BiSbSe3 (P21/m) | CAM-B3LYP | calculated bandgap 3.32 eV
zinc-blende GaSb (F-43m) | HSE | calculated bandgap 0.82 eV [measured: band gap 0.73 eV (zincblende, 300 K)]
NbTa5C6 (P-3m1) | WC | calculated bandgap 0.00 eV
Cu2SiS3 (Imm2), -2.25% biaxial strain in the (010) plane, other dimensions held | PBEsol+D3 | calculated bandgap 0.28 eV [measured: unstrained Cu2SiS3 (phase not stated): band gap 2.56 eV]
AgCuZnSiTeSe3 (P1) | DFT-LDA | calculated bandgap 0.55 eV
B2AsSb (R3m) | SOGGA | calculated bandgap 0.51 eV
Cd4SnSe2Te3 (R3m) | HISS | calculated bandgap 0.00 eV
LaRhP (I41md) | DFT-LDA | calculated bandgap 0.00 eV [measured: band gap 0 eV (a metal, no gap)]
CoPS (Pmn21), +2% uniaxial strain along [100], other dimensions held | HSE | calculated bandgap 1.29 eV [measured: unstrained CoPS (pyrite-type derivative, tetragonal): band gap 0.4 eV (298 K)]
SrCa2Cu (P4mm), on the lattice of SrCa2Au | HSEsol | calculated bandgap 0.00 eV
In2GaAl3As4Sb2 (Cm) | MS2 (remark: doubtful: the gap is so narrow that the bands may be crossed or inverted) | calculated bandgap 0.07 eV
Al6SbAs5 (Cm) | AM05 (remark: doubtful: the gap is so narrow that the bands may be crossed or inverted) | calculated bandgap 0.08 eV
Ag2CuZn (C2/m) | DFT-LDA | calculated bandgap 0.00 eV
BeSiBi2 (I-42d) | DFT-LDA (remark: doubtful: the gap is so narrow that the bands may be crossed or inverted) | calculated bandgap 0.08 eV
AgInGeTeS3 (P1) | GW (G0W0@PBEsol) | calculated bandgap 2.14 eV
La2W4PbSiGe2C2 (I4mm) | r²SCAN | calculated bandgap 0.00 eV
TaNbN (P4/nmm) | optPBE-vdW | calculated bandgap 0.00 eV
ScAsO4 (I41/a) | evGW@r²SCAN | calculated bandgap 7.45 eV
Ca3MgCu2 (P4/mmm) | LDA (VWN) | calculated bandgap 0.00 eV
Cs2K2Mg4SbP3 (I4mm) | GGA-PBEsol | calculated bandgap 1.24 eV
AlSiS (R-3m) | DD-PBE0 | calculated bandgap 1.61 eV
GaBP2 (P3m1), +3% biaxial strain in the (0001) plane | HSE12s | calculated bandgap 0.95 eV
NbAl5 (Cm) | HSE12 | calculated bandgap 0.00 eV
Ga3AlSbN3 (Pm) | HISS | calculated bandgap 0.00 eV